First-principles data

According to HSE12s, a carbon dopant on a nitrogen site (C(N)) (site 1 of 2) in zirconium aluminum nitride (Zr4AlN3) [P63/mmc] (1 in 18) has a density of states within about 0.4 eV of the Fermi level of 0.199 states/eV per atom.